{"formula": "Ag2BaGaSn", "sg": "P4/nmm, tetragonal", "case": "Mg_{Sn} center, 12.5% Mg", "xc": "HSEsol", "density of states within about 0.4 eV of the Fermi level [states/eV per atom]": 0.415}
{"formula": "PtCuAl4", "sg": "C2/m", "case": "(100) surface, 13.4 Å film", "xc": "HSEsol", "work function [eV]": 4.31}
{"formula": "famatinite-type Cu3SbSe4", "xc": "WC", "density of states within about 0.4 eV of the Fermi level [states/eV per atom]": 0.403}
{"formula": "Hf2Pd", "sg": "Fd-3m, cubic", "case": "N_{i}[0] center, 24-atom cell, Hf-rich", "xc": "PBEsol", "formation energy [eV]": -4.47}
{"formula": "Ta3Nb4Co6", "sg": "R-3m", "case": "(10-11) surface, 12.6 Å film", "xc": "PBEsol", "surface energy [J/m²]": 3.16}
{"formula": "BaAuNiF6", "sg": "C2", "xc": "B3LYP", "net magnetic moment [μB per atom]": 0.11}
{"formula": "AsBa2NZn", "sg": "P21/m, monoclinic", "xc": "HSE06", "theoretical widest gap near the Fermi level [eV]": 1.322, "theoretical gap between filled and empty levels [eV]": 1.322}
{"formula": "Br3InSn", "sg": "R-3, rhombohedral", "case": "(10-10) surface, 4.5 Å film", "xc": "HSE06", "electron affinity [eV]": 2.60}
{"formula": "ordered Zr0.5Ti0.5TaSi4", "sg": "Pmm2, orthorhombic", "case": "Nb_{Ta} center (site 2 of 2), 1 in 8", "xc": "r2SCAN+SOC", "remark": "doubtful: it includes the strain energy of another functional's geometry", "substitution energy [eV]": -0.43}
{"formula": "Pd7Rh2", "sg": "P-31m, trigonal", "case": "(10-10) surface, 12.3 Å film", "xc": "r2SCAN", "mean distance to the nearest neighbour [Å]": 2.659, "distance between the film's outermost nuclei [Å]": 10.95, "shortest distance between two atoms [Å]": 2.509}
{"formula": "BiIn2IrO8", "sg": "Cmmm, orthorhombic", "xc": "PBEsol", "remark": "not the ground state", "volume [Å³ per atom]": 12.7}
{"formula": "Y2ZnIn", "case": "(110) film, about 10 Å thick, with Pb for the outermost In", "xc": "LDA", "work function [eV]": 3.25}